Formula & Space group & System & Theory & Remark & Result \\
\hline
NbBaF7 & P2_1/m & hole carriers & r²SCAN + spin-orbit coupling & The holes are so heavy that they may hop rather than move in bands, which the calculation assumes & Seebeck coefficient (1e+18 cm⁻³ doping, 300 K) 756 μV/K; Seebeck coefficient (1e+19 cm⁻³ doping, 300 K) 557 μV/K; Seebeck coefficient (1e+20 cm⁻³ doping, 300 K) 361 μV/K; Seebeck coefficient (1e+21 cm⁻³ doping, 300 K) 180 μV/K \\
ZnInAsSe & R3m & electrons & r²SCAN + spin-orbit coupling & The undoped crystal's own electrons and holes change the coefficient by 10 μV/K or more up to 10¹⁸ per cm³ at 900 K, and the second set's often at heavier doping and lower temperature too. Those values hang on the gap, and on giving electrons and holes the same relaxation time. r2SCAN usually makes a gap too narrow. HSE06 gives these bands a gap of 0.90 eV & Seebeck coefficient (1e+18 cm⁻³ doping, 300 K) -167 μV/K; Seebeck coefficient (1e+19 cm⁻³ doping, 300 K) -54 μV/K \\
antimony sulfobromide (SbSBr) & Pnma & mobile electrons & HSE06 + spin-orbit coupling & - & Seebeck coefficient (1e+18 cm⁻³ doping, 300 K) -558 μV/K; Seebeck coefficient (1e+19 cm⁻³ doping, 300 K) -361 μV/K; Seebeck coefficient (1e+20 cm⁻³ doping, 300 K) -171 μV/K; Seebeck coefficient (1e+21 cm⁻³ doping, 300 K) -24 μV/K \\
ZrO2 & Pca21 & holes & HSE06 + spin-orbit coupling & - & Seebeck coefficient (1e+18 cm⁻³ doping, 300 K) 612 μV/K; Seebeck coefficient (1e+19 cm⁻³ doping, 300 K) 415 μV/K; Seebeck coefficient (1e+20 cm⁻³ doping, 300 K) 229 μV/K; Seebeck coefficient (1e+21 cm⁻³ doping, 300 K) 106 μV/K \\
SnPtSe4 & P2/m & mobile electrons & r²SCAN + spin-orbit coupling & The undoped crystal's own electrons and holes change the coefficient by 10 μV/K or more up to 10¹⁸ per cm³ at 600 K and up to 10¹⁹ at 900 K, and the second set's often at heavier doping and lower temperature too. Those values hang on the gap, and on giving electrons and holes the same relaxation time. r2SCAN usually makes a gap too narrow. HSE06 gives these bands a gap of 0.86 eV & Seebeck coefficient (1e+18 cm⁻³ doping, 300 K) -611 μV/K; Seebeck coefficient (1e+19 cm⁻³ doping, 300 K) -414 μV/K; Seebeck coefficient (1e+20 cm⁻³ doping, 300 K) -226 μV/K; Seebeck coefficient (1e+21 cm⁻³ doping, 300 K) -76 μV/K \\
HgCsBr3 & P3_121 & mobile electrons & HSE06 + spin-orbit coupling & - & Seebeck coefficient (1e+18 cm⁻³ doping, 300 K) -392 μV/K; Seebeck coefficient (1e+19 cm⁻³ doping, 300 K) -202 μV/K; Seebeck coefficient (1e+20 cm⁻³ doping, 300 K) -62 μV/K \\
CuSi2P3 & Imm2 & hole carriers & HSE06 + spin-orbit coupling & - & Seebeck coefficient (1e+18 cm⁻³ doping, 300 K) 461 μV/K; Seebeck coefficient (1e+19 cm⁻³ doping, 300 K) 287 μV/K; Seebeck coefficient (1e+20 cm⁻³ doping, 300 K) 118 μV/K; Seebeck coefficient (1e+21 cm⁻³ doping, 300 K) 19 μV/K \\
InDy3C & Pm-3m & mobile electrons & r²SCAN + spin-orbit coupling & The undoped crystal's own electrons and holes change the coefficient by 10 μV/K or more up to 10²⁰ per cm³ at 300 K, up to 10²⁰ at 600 K and up to 10²¹ at 900 K, and the second set's often at heavier doping and lower temperature too. Those values hang on the overlap, and on giving electrons and holes the same relaxation time. r2SCAN can close a real gap. In the DFT code and without spin-orbit coupling, HSE06 gives these bands no gap & Seebeck coefficient (1e+18 cm⁻³ doping, 300 K) -45 μV/K; Seebeck coefficient (1e+19 cm⁻³ doping, 300 K) -48 μV/K; Seebeck coefficient (1e+20 cm⁻³ doping, 300 K) -64 μV/K; Seebeck coefficient (1e+21 cm⁻³ doping, 300 K) -36 μV/K \\
YAlWO6 & P-31c & electrons & r²SCAN + spin-orbit coupling & - & Seebeck coefficient (1e+18 cm⁻³ doping, 300 K) -530 μV/K; Seebeck coefficient (1e+19 cm⁻³ doping, 300 K) -334 μV/K; Seebeck coefficient (1e+20 cm⁻³ doping, 300 K) -156 μV/K; Seebeck coefficient (1e+21 cm⁻³ doping, 300 K) -70 μV/K \\
tellurantimony (antimony telluride) & - & mobile electrons & r²SCAN + spin-orbit coupling & The undoped crystal's own electrons and holes change the coefficient by 10 μV/K or more up to 10¹⁸ per cm³ at 300 K, up to 10¹⁹ at 600 K and up to 10²⁰ at 900 K, and the second set's often at heavier doping and lower temperature too. Those values, of which some even have their sign reversed, hang on the gap, and on giving electrons and holes the same relaxation time. r2SCAN usually makes a gap too narrow. HSE06 gives these bands a gap of 0.05 eV & Seebeck coefficient (1e+18 cm⁻³ doping, 300 K) -195 μV/K; Seebeck coefficient (1e+19 cm⁻³ doping, 300 K) -155 μV/K; Seebeck coefficient (1e+20 cm⁻³ doping, 300 K) -62 μV/K; Seebeck coefficient (1e+21 cm⁻³ doping, 300 K) -42 μV/K \\
HfAg2TeO6 & R3 & mobile electrons & r²SCAN + spin-orbit coupling & - & Seebeck coefficient (1e+18 cm⁻³ doping, 300 K) -365 μV/K; Seebeck coefficient (1e+19 cm⁻³ doping, 300 K) -178 μV/K; Seebeck coefficient (1e+20 cm⁻³ doping, 300 K) -53 μV/K \\
BaGe2F6 & C2/c & electrons & r²SCAN + spin-orbit coupling & - & Seebeck coefficient (1e+18 cm⁻³ doping, 300 K) -715 μV/K; Seebeck coefficient (1e+19 cm⁻³ doping, 300 K) -517 μV/K; Seebeck coefficient (1e+20 cm⁻³ doping, 300 K) -319 μV/K; Seebeck coefficient (1e+21 cm⁻³ doping, 300 K) -127 μV/K \\
BaLaAgSe3 & Cmcm & electrons & r²SCAN + spin-orbit coupling & - & Seebeck coefficient (1e+18 cm⁻³ doping, 300 K) -469 μV/K; Seebeck coefficient (1e+19 cm⁻³ doping, 300 K) -274 μV/K; Seebeck coefficient (1e+20 cm⁻³ doping, 300 K) -107 μV/K; Seebeck coefficient (1e+21 cm⁻³ doping, 300 K) -27 μV/K \\
RbAl(SO4)2 & P-3m1 & electrons & r²SCAN + spin-orbit coupling & - & Seebeck coefficient (1e+18 cm⁻³ doping, 300 K) -410 μV/K; Seebeck coefficient (1e+19 cm⁻³ doping, 300 K) -219 μV/K; Seebeck coefficient (1e+20 cm⁻³ doping, 300 K) -72 μV/K \\
type-II clathrate germanium & Fd-3m & hole carriers & r²SCAN + spin-orbit coupling & The undoped crystal's own electrons and holes change the coefficient by 10 μV/K or more up to 10¹⁸ per cm³ at 900 K, and the second set's often at heavier doping and lower temperature too. Those values hang on the gap, and on giving electrons and holes the same relaxation time. r2SCAN usually makes a gap too narrow. In the DFT code and without spin-orbit coupling, HSE06 gives these bands a gap of 1.43 eV & Seebeck coefficient (1e+18 cm⁻³ doping, 300 K) 551 μV/K; Seebeck coefficient (1e+19 cm⁻³ doping, 300 K) 354 μV/K; Seebeck coefficient (1e+20 cm⁻³ doping, 300 K) 174 μV/K; Seebeck coefficient (1e+21 cm⁻³ doping, 300 K) 71 μV/K \\
scheelite-type NaTcO4 & I41/a & holes & r²SCAN + spin-orbit coupling & - & Seebeck coefficient (1e+18 cm⁻³ doping, 300 K) 750 μV/K; Seebeck coefficient (1e+19 cm⁻³ doping, 300 K) 552 μV/K; Seebeck coefficient (1e+20 cm⁻³ doping, 300 K) 356 μV/K; Seebeck coefficient (1e+21 cm⁻³ doping, 300 K) 172 μV/K \\
pyrite-type GeN2 & - & hole carriers & HSE06 + spin-orbit coupling & - & Seebeck coefficient (1e+18 cm⁻³ doping, 300 K) 587 μV/K; Seebeck coefficient (1e+19 cm⁻³ doping, 300 K) 389 μV/K; Seebeck coefficient (1e+20 cm⁻³ doping, 300 K) 197 μV/K; Seebeck coefficient (1e+21 cm⁻³ doping, 300 K) 53 μV/K \\
CsHSO4 & P21/c & holes & HSE06 + spin-orbit coupling & The holes are so heavy that they may hop rather than move in bands, which the calculation assumes & Seebeck coefficient (1e+18 cm⁻³ doping, 300 K) 794 μV/K; Seebeck coefficient (1e+19 cm⁻³ doping, 300 K) 595 μV/K; Seebeck coefficient (1e+20 cm⁻³ doping, 300 K) 397 μV/K; Seebeck coefficient (1e+21 cm⁻³ doping, 300 K) 200 μV/K \\
BaVO6P & P2_1/c & mobile electrons & r²SCAN + spin-orbit coupling & The electrons are so heavy that they may hop rather than move in bands, which the calculation assumes & Seebeck coefficient (1e+18 cm⁻³ doping, 300 K) -726 μV/K; Seebeck coefficient (1e+19 cm⁻³ doping, 300 K) -528 μV/K; Seebeck coefficient (1e+20 cm⁻³ doping, 300 K) -329 μV/K; Seebeck coefficient (1e+21 cm⁻³ doping, 300 K) -133 μV/K \\
PbBAsO5 & P3_1 & mobile electrons & HSE06 + spin-orbit coupling & - & Seebeck coefficient (1e+18 cm⁻³ doping, 300 K) -582 μV/K; Seebeck coefficient (1e+19 cm⁻³ doping, 300 K) -385 μV/K; Seebeck coefficient (1e+20 cm⁻³ doping, 300 K) -195 μV/K; Seebeck coefficient (1e+21 cm⁻³ doping, 300 K) -48 μV/K \\
InAg2BS4 & I-4 & mobile electrons & r²SCAN + spin-orbit coupling & - & Seebeck coefficient (1e+18 cm⁻³ doping, 300 K) -291 μV/K; Seebeck coefficient (1e+19 cm⁻³ doping, 300 K) -120 μV/K; Seebeck coefficient (1e+20 cm⁻³ doping, 300 K) -32 μV/K \\
MoV2O8 & Cmm2 & hole carriers & r²SCAN + spin-orbit coupling & The undoped crystal's own electrons and holes change the coefficient by 10 μV/K or more up to 10¹⁸ per cm³ at 900 K, and the second set's often at heavier doping and lower temperature too. Those values hang on the gap, and on giving electrons and holes the same relaxation time. r2SCAN usually makes a gap too narrow. HSE06 gives these bands a gap of 2.12 eV & Seebeck coefficient (1e+18 cm⁻³ doping, 300 K) 673 μV/K; Seebeck coefficient (1e+19 cm⁻³ doping, 300 K) 475 μV/K; Seebeck coefficient (1e+20 cm⁻³ doping, 300 K) 277 μV/K; Seebeck coefficient (1e+21 cm⁻³ doping, 300 K) 88 μV/K \\
Pt2RbSe3 & R-3m & mobile electrons & r²SCAN + spin-orbit coupling & The undoped crystal's own electrons and holes change the coefficient by 10 μV/K or more up to 10¹⁸ per cm³ at 900 K, and the second set's often at heavier doping and lower temperature too. Those values hang on the gap, and on giving electrons and holes the same relaxation time. r2SCAN usually makes a gap too narrow. HSE06 gives these bands a gap of 1.53 eV & Seebeck coefficient (1e+18 cm⁻³ doping, 300 K) -483 μV/K; Seebeck coefficient (1e+19 cm⁻³ doping, 300 K) -288 μV/K; Seebeck coefficient (1e+20 cm⁻³ doping, 300 K) -118 μV/K; Seebeck coefficient (1e+21 cm⁻³ doping, 300 K) -31 μV/K \\
Ga2Ag2TeS3 & C2 & mobile electrons & r²SCAN + spin-orbit coupling & - & Seebeck coefficient (1e+18 cm⁻³ doping, 300 K) -260 μV/K; Seebeck coefficient (1e+19 cm⁻³ doping, 300 K) -98 μV/K; Seebeck coefficient (1e+20 cm⁻³ doping, 300 K) -27 μV/K \\
Ba4ZrO6 & R-3c & holes & r²SCAN + spin-orbit coupling & - & Seebeck coefficient (1e+18 cm⁻³ doping, 300 K) 552 μV/K; Seebeck coefficient (1e+19 cm⁻³ doping, 300 K) 356 μV/K; Seebeck coefficient (1e+20 cm⁻³ doping, 300 K) 178 μV/K; Seebeck coefficient (1e+21 cm⁻³ doping, 300 K) 73 μV/K \\
GaInMgTe4 & I-4 & mobile electrons & r²SCAN + spin-orbit coupling & - & Seebeck coefficient (1e+18 cm⁻³ doping, 300 K) -454 μV/K; Seebeck coefficient (1e+19 cm⁻³ doping, 300 K) -266 μV/K; Seebeck coefficient (1e+20 cm⁻³ doping, 300 K) -135 μV/K; Seebeck coefficient (1e+21 cm⁻³ doping, 300 K) -53 μV/K \\
W2Sr3O9 & R-3c & hole carriers & HSE06 + spin-orbit coupling & - & Seebeck coefficient (1e+18 cm⁻³ doping, 300 K) 620 μV/K; Seebeck coefficient (1e+19 cm⁻³ doping, 300 K) 422 μV/K; Seebeck coefficient (1e+20 cm⁻³ doping, 300 K) 232 μV/K; Seebeck coefficient (1e+21 cm⁻³ doping, 300 K) 68 μV/K \\
Ag5PTe2S4 & Amm2 & hole carriers & HSE06 + spin-orbit coupling & - & Seebeck coefficient (1e+18 cm⁻³ doping, 300 K) 33 μV/K; Seebeck coefficient (1e+19 cm⁻³ doping, 300 K) 279 μV/K; Seebeck coefficient (1e+20 cm⁻³ doping, 300 K) 140 μV/K; Seebeck coefficient (1e+21 cm⁻³ doping, 300 K) 19 μV/K \\
cristobalite-like germanium diselenide & I-42d & hole carriers & r²SCAN + spin-orbit coupling & - & Seebeck coefficient (1e+18 cm⁻³ doping, 300 K) 455 μV/K; Seebeck coefficient (1e+19 cm⁻³ doping, 300 K) 267 μV/K; Seebeck coefficient (1e+20 cm⁻³ doping, 300 K) 142 μV/K; Seebeck coefficient (1e+21 cm⁻³ doping, 300 K) 103 μV/K \\
Mg2HfO4 & Fd-3m & electrons & r²SCAN + spin-orbit coupling & - & Seebeck coefficient (1e+18 cm⁻³ doping, 300 K) -376 μV/K; Seebeck coefficient (1e+19 cm⁻³ doping, 300 K) -188 μV/K; Seebeck coefficient (1e+20 cm⁻³ doping, 300 K) -56 μV/K \\
MgZnO2 & Pna21 & holes & HSE06 + spin-orbit coupling & - & Seebeck coefficient (1e+18 cm⁻³ doping, 300 K) 677 μV/K; Seebeck coefficient (1e+19 cm⁻³ doping, 300 K) 480 μV/K; Seebeck coefficient (1e+20 cm⁻³ doping, 300 K) 295 μV/K; Seebeck coefficient (1e+21 cm⁻³ doping, 300 K) 148 μV/K \\
Ga2ZnSiAs4 & I-42m & hole carriers & r²SCAN + spin-orbit coupling & - & Seebeck coefficient (1e+18 cm⁻³ doping, 300 K) 435 μV/K; Seebeck coefficient (1e+19 cm⁻³ doping, 300 K) 251 μV/K; Seebeck coefficient (1e+20 cm⁻³ doping, 300 K) 109 μV/K; Seebeck coefficient (1e+21 cm⁻³ doping, 300 K) 41 μV/K \\